First-principles data

| Formula | Symmetry | System | Functional | Result |
|---|---|---|---|---|
| Ta2CrIr | P4/mmm | - | BLYP | density of states within about 0.2 eV of the Fermi level 0.744 states/eV per atom; mean Fermi velocity 3.670 10⁵ m/s |
| AlPbP | P3m1 | - | SCAN+rVV10 | density of states within about 0.2 eV of the Fermi level 0.422 states/eV per atom |
| AuCu2Zn | P4/mmm | - | r²SCAN | density of states within about 0.2 eV of the Fermi level 0.288 states/eV per atom; mean Fermi velocity 9.655 10⁵ m/s; Drude plasma energy (mean over directions) 8.453 eV; Drude plasma energy (in the basal plane) 8.620 eV; Drude plasma energy (along c) 8.108 eV; resistivity times mean free path, ρλ (mean over directions) 7.942 10⁻¹⁶ Ω m² |
| HfPd6Zn | P4/mmm | biaxial ε∥ = -0.75%, (001) plane | r²SCAN | density of states within about 0.2 eV of the Fermi level 0.716 states/eV per atom; energy relative to the unstrained cell 0.751 meV/atom; mean in-plane stress, positive in tension -1.133 GPa |